First-principles data

Zn2Ti Laves phase (-1.5% (0001) biaxial strain) was studied in BLYP, where its density of states within about 0.4 eV of the Fermi energy equals 1.148 states/eV per atom, its energy difference ΔE with respect to the unstrained lattice equals 4.566 meV atom⁻¹ and its mean in-plane normal stress in the tension-positive convention equals -3.599 GPa.

Within r²SCAN, Pb10S9Se (space group C2/m) (+4.5% uniaxial strain along [001]) (remark: doubtful: the cell's symmetry or starting geometry may have kept it from a lower structure) is found to have an energy difference ΔE with respect to the unstrained lattice of 10.38 meV atom⁻¹ and an axial stress under uniaxial loading (tensile positive) of 2.814 GPa.

Within GW (G₀W₀@PBEsol), NaCsGeF6 (space group F-43m) is found to have a computed minimum direct band gap of 10.34 eV.

In4BaSi3 (space group P4/mmm) was studied in revTPSS, where its density of states within about 0.2 eV of the Fermi energy equals 0.470 states/eV per atom.

Within HSE, ZrHfO4 (space group I-4m2) is found to have a computed minimum direct band gap of 5.989 eV.

Within SevenNet-l3i5 (machine-learned potential), SnSi7C8 (space group R3m) is found to have a volume per atom of 11.2 Å3/atom.

Within SevenNet-l3i5 (machine-learned potential), Ni3Co3Pt2 (space group P4mm) is found to have a bulk modulus B0 of 240 GPa.

A two-dimensional crystal of ordered MoTe1.5S0.5 (ε_biax = +2.4% in plane) was studied in HSE06@PBE, where its computed E_gap equals 1.22 eV.

NiIrW2 (space group Pmmm) was studied in RPBE (remark: doubtful: it includes the strain energy of another functional's geometry), where its ΔEf equals -0.10 eV per atom.

Within GGA-PBE, Ag2Au5 (space group R-3m) (+0.75% (0001) biaxial strain) is found to have a lattice parameter along the a axis of 2.940 Å, a lattice constant c of 50.50 Å, a mass density of 15.82 g cm⁻³, an average nearest-neighbor distance of 2.931 Å, a shortest Au nearest-neighbour distance of 2.924 Å and a first-shell Au bond distance (max.) of 2.963 Å.

Within LAK, InNiCo (space group P3m1) (+3% (0001) biaxial strain) is found to have a density of states within about 0.2 eV of the Fermi energy of 0.504 states/eV per atom, a spin polarisation near the Fermi level of -36.63 % and a largest single-site spin moment (m_max) of 1.674 μB.

HfSiC2 (space group P-4m2) was studied in SevenNet-l3i5 (machine-learned potential) (remark: doubtful: it relaxed to a cell whose proportions differ from the given one's by over 8%), where its minimum optical phonon frequency ω_min at the Γ point (imaginary modes negative) equals 208.5 cm^-1.

Au4LaLiGe4 (space group P4mm) was studied in GGA-PBEsol, where its lattice parameter along the a axis equals 4.349 Å, its lattice constant c equals 10.69 Å, its mass density equals 10.06 g cm⁻³ and its average nearest-neighbor distance equals 2.656 Å.

Ni4PdPtFe2 (space group Pmmm) was studied in EAM (force field), where its bulk modulus B0 equals 166 GPa.

Within SevenNet-l3i5+D3(BJ) (machine-learned potential), CdAu2GeSe4 (space group I-42m) is found to have a minimum optical phonon frequency ω_min at the Γ point (imaginary modes negative) of -37.19 cm^-1.

Ni2Pd (space group Immm) (+1.5% [001] uniaxial strain) was studied in GGA-PBE, where its lattice parameter along the a axis equals 2.652 Å, its unit cell dimension b equals 3.528 Å, its lattice constant c equals 8.049 Å, its mass density equals 9.871 g cm⁻³, its average nearest-neighbor distance equals 2.547 Å and its shortest Pd nearest-neighbour distance equals 2.614 Å.

β-Si3N4 (+1.2% (0001) biaxial strain) was studied in GGA-PBEsol, where its strain component in the direction normal to (0001) equals -0.477 %.

Within GGA-PBE, NiCu2Al (space group Cmmm) (-1.5% biaxial strain in the (010) plane) is found to have a density of states within about 0.2 eV of the Fermi energy of 0.504 states/eV per atom, a Fermi velocity averaged over the Fermi surface of 4.795 10⁵ m/s, an energy difference ΔE with respect to the unstrained lattice of 2.172 meV atom⁻¹ and a mean in-plane normal stress in the tension-positive convention of -1.883 GPa.

Mg3Al (space group P63/mmc) was studied in r²SCAN, where its mass density equals 2.025 g cm⁻³, its average nearest-neighbor distance equals 3.028 Å, its lattice parameter along the a axis equals 6.126 Å, its lattice constant c equals 5.041 Å and its mean Mg-site bond distance (CN = 12) equals 3.074 Å.

SrNaP (space group P-62m) (-0.5% (0001) biaxial strain) was studied in GGA-PBE, where its energy difference ΔE with respect to the unstrained lattice equals 0.428 meV atom⁻¹ and its mean in-plane normal stress in the tension-positive convention equals -0.416 GPa.

AlGa5As6 (space group R3) was studied in GFN1-xTB (tight binding), where its VRH shear modulus G equals 29.35 GPa, its Hill-averaged Young's modulus equals 74.60 GPa, its elastic stiffness coefficient c11 equals 97.86 GPa, its elastic stiffness coefficient c12 equals 37.72 GPa, its elastic stiffness coefficient c13 equals 25.08 GPa and its elastic stiffness coefficient c33 equals 116.8 GPa.

MoSeTe (space group P-6m2) (biaxially strained by -4.5% in the (0001) plane, cell otherwise fixed) was studied in HSE06@PBE, where its computed minimum direct band gap equals 1.211 eV.

Within GGA-PBEsol, ordered Hf0.75Zr0.25O2 (space group Amm2) is found to have an electron band mass of 0.90 mₑ.

PbGeZr2O6 (space group P4/mmm) was studied in PBE0@PBE, where its computed E_gap equals 3.80 eV.